DFT results

compound  space group  theory  result
NdAg2Ge2  I4/mmm  DFT (r2SCAN)  unscreened plasma energy of free electrons 4.32 eV; least unscreened plasma energy over polarisations 3.92 eV; lowest plasmon 14.33 eV; plasmonic quality −ε1/ε2 at 633 nm 0.03; sunlight absorbed by an opaque piece 45 %; daylight through a 10 nm film 31 %
V$_{12}$Ge$_3$As  Pmmm, no. 47  DFT (r2SCAN)  unscreened plasma energy of free electrons 3.08 eV; lowest plasmon 20.82 eV; sunlight absorbed by an opaque piece 38 %; daylight through a 10 nm film 14 %; width of hyperbolic range 0.00 eV; mean interband ε2 from 800 to 2500 nm 45
CaAg$_2$Ge  Cm, no. 8  DFT (r2SCAN)  unscreened plasma energy of free electrons 3.17 eV; least unscreened plasma energy over polarisations 2.52 eV; lowest plasmon 11.63 eV; sunlight absorbed by an opaque piece 44 %; daylight through a 10 nm film 27 %; width of hyperbolic range 0.00 eV
Fe$_2$Ni  Cmcm, no. 63  DFT (r2SCAN)  unscreened plasma energy of free electrons 6.74 eV; lowest plasmon 12.29 eV; plasmonic quality −ε1/ε2 at 633 nm 0.17; sunlight absorbed by an opaque piece 34 %; daylight through a 10 nm film 21 %; width of hyperbolic range 0.00 eV
La$_2$Pd$_3$AgZn$_4$  P-4m2, no. 115  DFT (r2SCAN)  unscreened plasma energy of free electrons 4.77 eV; least unscreened plasma energy over polarisations 3.94 eV; lowest plasmon 10.95 eV; plasmonic quality −ε1/ε2 at 633 nm 0.60; sunlight absorbed by an opaque piece 32 %; daylight through a 10 nm film 33 %
Y$_4$AgIn  P4/mmm, no. 123  DFT (r2SCAN)  unscreened plasma energy of free electrons 3.12 eV; least unscreened plasma energy over polarisations 2.22 eV; lowest plasmon 12.04 eV; plasmonic quality −ε1/ε2 at 633 nm 0.08; sunlight absorbed by an opaque piece 45 %; daylight through a 10 nm film 31 %
V6MoGe  Cmmm  DFT (r2SCAN)  unscreened plasma energy of free electrons 3.81 eV; least unscreened plasma energy over polarisations 2.84 eV; lowest plasmon 20.76 eV; sunlight absorbed by an opaque piece 39 %; daylight through a 10 nm film 18 %; width of hyperbolic range 0.00 eV
Sc3Zn7Ga4  C2/m  DFT (r2SCAN)  unscreened plasma energy of free electrons 3.50 eV; least unscreened plasma energy over polarisations 2.92 eV; lowest plasmon 13.89 eV; sunlight absorbed by an opaque piece 40 %; daylight through a 10 nm film 18 %; width of hyperbolic range 0.00 eV
Ba$_3$Au$_2$Al$_4$  C2/m, no. 12  DFT (r2SCAN)  unscreened plasma energy of free electrons 2.76 eV; least unscreened plasma energy over polarisations 1.82 eV; lowest plasmon 9.30 eV; plasmonic quality −ε1/ε2 at 633 nm 0.22; sunlight absorbed by an opaque piece 45 %; daylight through a 10 nm film 37 %
SrIrZn  Imma, no. 74  DFT (r2SCAN)  unscreened plasma energy of free electrons 3.36 eV; least unscreened plasma energy over polarisations 3.23 eV; lowest plasmon 11.98 eV; plasmonic quality −ε1/ε2 at 633 nm 0.29; sunlight absorbed by an opaque piece 42 %; daylight through a 10 nm film 30 %
Ag5Zn2Sn  I4/mmm  DFT (r2SCAN)  unscreened plasma energy of free electrons 7.36 eV; least unscreened plasma energy over polarisations 6.99 eV; lowest plasmon 9.78 eV; plasmonic quality −ε1/ε2 at 633 nm 1.9; sunlight absorbed by an opaque piece 20 %; daylight through a 10 nm film 31 %
ScMgRh$_4$In$_2$  P4/mmm, no. 123  DFT (r2SCAN)  unscreened plasma energy of free electrons 3.81 eV; lowest plasmon 13.50 eV; plasmonic quality −ε1/ε2 at 633 nm 0.06; sunlight absorbed by an opaque piece 45 %; daylight through a 10 nm film 27 %; width of hyperbolic range 0.00 eV
Sr$_2$Ag$_3$Al$_4$Si  P-4m2, no. 115  DFT (r2SCAN)  unscreened plasma energy of free electrons 4.88 eV; least unscreened plasma energy over polarisations 3.46 eV; lowest plasmon 12.24 eV; plasmonic quality −ε1/ε2 at 633 nm 0.22; sunlight absorbed by an opaque piece 36 %; daylight through a 10 nm film 28 %
Pd$_2$PtGe  P4/mmm, no. 123  DFT (r2SCAN)  unscreened plasma energy of free electrons 2.31 eV; least unscreened plasma energy over polarisations 2.22 eV; lowest plasmon 15.09 eV; sunlight absorbed by an opaque piece 39 %; daylight through a 10 nm film 9 %; width of hyperbolic range 0.00 eV
NbBi$_2$  I4/mcm, no. 140  r²SCAN+rVV10  unscreened plasma energy of free electrons 3.84 eV; least unscreened plasma energy over polarisations 3.22 eV; lowest plasmon 17.24 eV; sunlight absorbed by an opaque piece 42 %; daylight through a 10 nm film 18 %; width of hyperbolic range 0.00 eV
Hf$_4$AlN$_2$  Cmcm, no. 63  DFT (r2SCAN)  unscreened plasma energy of free electrons 3.41 eV; least unscreened plasma energy over polarisations 2.37 eV; lowest plasmon 16.77 eV; sunlight absorbed by an opaque piece 47 %; daylight through a 10 nm film 29 %; width of hyperbolic range 0.00 eV
Sr2Ir3AuSb4  P-4m2  DFT (r2SCAN)  unscreened plasma energy of free electrons 4.14 eV; least unscreened plasma energy over polarisations 2.39 eV; lowest plasmon 14.78 eV; plasmonic quality −ε1/ε2 at 633 nm 0.38; sunlight absorbed by an opaque piece 44 %; daylight through a 10 nm film 41 %
β-cobalt aluminide  -  DFT (r2SCAN)  unscreened plasma energy of free electrons 4.22 eV; sunlight absorbed by an opaque piece 49 %; daylight through a 10 nm film 29 %; mean interband ε2 from 800 to 2500 nm 22
Y$_5$Mg$_2$Ni$_2$  Cmce, no. 64  DFT (r2SCAN)  unscreened plasma energy of free electrons 2.22 eV; least unscreened plasma energy over polarisations 1.83 eV; lowest plasmon 12.06 eV; plasmonic quality −ε1/ε2 at 633 nm 0.30; sunlight absorbed by an opaque piece 40 %; daylight through a 10 nm film 28 %
SrCa$_2$  I4/mmm, no. 139  DFT (r2SCAN)  unscreened plasma energy of free electrons 3.89 eV; least unscreened plasma energy over polarisations 3.74 eV; lowest plasmon 4.07 eV; width of clear window above plasmon 0.14 eV; plasmonic quality −ε1/ε2 at 633 nm 2.2; sunlight absorbed by an opaque piece 26 %
V$_2$MnGa  Immm, no. 71  DFT (r2SCAN)  unscreened plasma energy of free electrons 3.30 eV; least unscreened plasma energy over polarisations 2.40 eV; lowest plasmon 18.11 eV; sunlight absorbed by an opaque piece 46 %; daylight through a 10 nm film 16 %; width of hyperbolic range 0.00 eV
La$_4$Ni$_2$Ru  I-42d, no. 122  DFT (r2SCAN)  unscreened plasma energy of free electrons 1.53 eV; least unscreened plasma energy over polarisations 1.47 eV; lowest plasmon 10.45 eV; plasmonic quality −ε1/ε2 at 633 nm 0.10; sunlight absorbed by an opaque piece 39 %; daylight through a 10 nm film 17 %
Ba$_3$BiSn$_2$O$_9$  P-3m1, no. 164  DFT (r2SCAN)  unscreened plasma energy of free electrons 2.21 eV; least unscreened plasma energy over polarisations 1.25 eV; lowest plasmon 1.18 eV; interband onset 2.28 eV; width of clear window above plasmon 1.10 eV; sunlight absorbed by an opaque piece 79 %
Pd$_9$InGa$_2$  P4/mmm, no. 123  DFT (r2SCAN)  unscreened plasma energy of free electrons 4.68 eV; least unscreened plasma energy over polarisations 4.39 eV; plasmonic quality −ε1/ε2 at 633 nm 0.18; sunlight absorbed by an opaque piece 37 %; daylight through a 10 nm film 16 %; width of hyperbolic range 0.00 eV
Sc3Pd2Al3Si  P-62m  DFT (r2SCAN)  unscreened plasma energy of free electrons 3.20 eV; least unscreened plasma energy over polarisations 2.68 eV; lowest plasmon 13.83 eV; plasmonic quality −ε1/ε2 at 633 nm 0.17; sunlight absorbed by an opaque piece 40 %; daylight through a 10 nm film 24 %
La$_2$Zn$_4$AlSi$_3$  P-4m2, no. 115  DFT (r2SCAN)  unscreened plasma energy of free electrons 4.05 eV; least unscreened plasma energy over polarisations 3.13 eV; lowest plasmon 14.14 eV; sunlight absorbed by an opaque piece 41 %; daylight through a 10 nm film 18 %; width of hyperbolic range 0.00 eV
Ho4Co3Ga16  P4/mmm  DFT (r2SCAN)  unscreened plasma energy of free electrons 2.76 eV; least unscreened plasma energy over polarisations 1.58 eV; lowest plasmon 14.88 eV; sunlight absorbed by an opaque piece 41 %; daylight through a 10 nm film 15 %; width of hyperbolic range 0.00 eV
WRh$_8$  I4/mmm, no. 139  DFT (r2SCAN)  unscreened plasma energy of free electrons 5.35 eV; least unscreened plasma energy over polarisations 5.10 eV; lowest plasmon 9.85 eV; plasmonic quality −ε1/ε2 at 633 nm 0.42; sunlight absorbed by an opaque piece 23 %; daylight through a 10 nm film 8 %
Th$_2$Rh$_6$B  Fm-3m, no. 225  DFT (r2SCAN)  unscreened plasma energy of free electrons 5.05 eV; lowest plasmon 12.63 eV; sunlight absorbed by an opaque piece 48 %; daylight through a 10 nm film 31 %; mean interband ε2 from 800 to 2500 nm 21
ScPd$_5$S  P4/mmm, no. 123  DFT (r2SCAN)  unscreened plasma energy of free electrons 2.84 eV; least unscreened plasma energy over polarisations 2.65 eV; lowest plasmon 11.82 eV; plasmonic quality −ε1/ε2 at 633 nm 0.04; sunlight absorbed by an opaque piece 45 %; daylight through a 10 nm film 25 %
InGa$_2$  P6$_3$/mmc, no. 194  DFT (r2SCAN)  unscreened plasma energy of free electrons 8.88 eV; least unscreened plasma energy over polarisations 8.66 eV; lowest plasmon 12.45 eV; plasmonic quality −ε1/ε2 at 633 nm 2.9; sunlight absorbed by an opaque piece 9 %; daylight through a 10 nm film 10 %
Sr$_3$LaB$_{24}$  Cmmm, no. 65  DFT (r2SCAN)  unscreened plasma energy of free electrons 3.14 eV; least unscreened plasma energy over polarisations 2.48 eV; lowest plasmon 1.16 eV; interband onset 2.14 eV; width of clear window above plasmon 0.98 eV; sunlight absorbed by an opaque piece 68 %